Computed values

DFT-HSE06 gives Li on Al's site next to Ti on Al's site in wurtzite AlN (space group P63mc) (charge 0, spin 1/2, about Cs symmetry, nucleus: Ti with 4 N at 1.84 to 1.93 Å, part of the defect, 4.97 Å from the atom with the most spin) (remark: transition-metal guests' couplings missed their lab check) a principal value of A(⁴⁷Ti) with the smallest magnitude of -0.54 MHz, a principal value of A(⁴⁷Ti) with the second-largest magnitude of -0.58 MHz, a largest-magnitude principal value of the ⁴⁷Ti hyperfine tensor of -0.86 MHz and a core-polarization contribution to the ⁴⁷Ti isotropic hyperfine coupling of 0.08 MHz. DFT-HSE06 gives the Al_Hf–Ti_Hf center in ordered Hf₀.₅Zr₀.₅O₂ (space group #7) (polar orthorhombic phase, Hf and Zr in alternate (001) planes, charge -2, spin 1/2, about C1 symmetry, nucleus: Ti with 6 O at 1.98 to 2.19 Å, part of the defect and with the most spin) (remark: transition-metal guests' couplings missed their lab check; much of the isotropic part may be the PAW potential's error; the orbital term is left out, and may be large) a principal value of A(⁴⁷Ti) with the smallest magnitude of 14.8 MHz, a principal value of A(⁴⁷Ti) with the second-largest magnitude of 37.1 MHz, a largest-magnitude principal value of the ⁴⁷Ti hyperfine tensor of 74.9 MHz and a core-polarization contribution to the ⁴⁷Ti isotropic hyperfine coupling of 61.2 MHz. DFT-HSE06 predicts that the Ti_Si–Cᵢ center in 4H-SiC (4H polytype, charge -1, spin 1/2, on the quasi-cubic site of Si, about Cs symmetry, nucleus: Ti with 5 C at 1.91 to 2.09 Å, part of the defect, 1.91 Å from the atom with the most spin) (remark: transition-metal guests' couplings missed their lab check; much of the isotropic part may be the PAW potential's error; the orbital term is left out, and may be large) has a principal value of A(⁴⁷Ti) with the smallest magnitude of 4.56 MHz, a principal value of A(⁴⁷Ti) with the second-largest magnitude of 5.12 MHz, a largest-magnitude principal value of the ⁴⁷Ti hyperfine tensor of 11.4 MHz and a core-polarization contribution to the ⁴⁷Ti isotropic hyperfine coupling of 6.28 MHz.